{"formula": "amorphous 1:1:2 indium-gallium-zinc oxide", "case": "Zn atom (bonded to 4 O; 3.01 Å from the defect) at an O vacancy holding one H (charge -1; as H on metal; the missing O was bonded to 2 Ga and 1 Zn; nearest metals Ga at 1.6 Å, Zn at 2.0 Å, In at 3.0 Å, Zn at 3.2 Å and Zn at 3.4 Å)", "xc": "HSE06 on r²SCAN geometries", "remark": "such values missed their lab check; a learned potential made the glass; it may ionize in a larger cell; metals trap two of the electrons, and in HSE06 such forms are almost never as stable as charge +1; includes a lasting rearrangement of the glass", "⁶⁷Zn quadrupole coupling constant (C_Q) [MHz]": 32.7}
{"formula": "Be and Ge co-doped wurtzite AlN (12.5% and 12.5% of cation sites, respectively)", "case": "zero stress, one Al₃₆Be₆Ge₆N₄₈ special quasirandom structure (SQS)", "xc": "r²SCAN+rVV10", "mean Born effective charge of Al, ⊥ c [e]": 2.55, "Z*33(Al), mean, with axis 3 along c [e]": 2.71, "mean Born effective charge of Ge, ⊥ c [e]": 3.02, "Z*33(Ge), mean, with axis 3 along c [e]": 3.25, "mean Born effective charge of Be, ⊥ c [e]": 1.79, "Z*33(Be), mean, with axis 3 along c [e]": 1.85}
{"formula": "otherwise H-passivated (110) surface of Si", "case": "band of the torsion of SiH bonded to Ge (mixed with the bend of H bonded to two Si; one mode per cell) at the reacting site after the step SiH2Cl* → SiH* + HCl(g) (at two bonded surface atoms (Ge-SiH2Cl and Ge-H)), slab model with a cell area of 1.3 nm²", "xc": "PBEsol", "remark": "not checked against measurements; the product may have lower forms; rough, from few k-points", "per-cell infrared absorption intensity summed over x and y in the surface plane [km/mol]": 22}
{"formula": "isolated neutral V–Nb diatomic system", "case": "lowest state found, E(AB) − E(A) − E(B)", "xc": "scalar-relativistic MP2", "remark": "not checked against measurements", "interatomic potential at 0.9 Å [eV]": 166.8, "interatomic potential at 1 Å [eV]": 95.29, "interatomic potential at 1.1 Å [eV]": 53.33}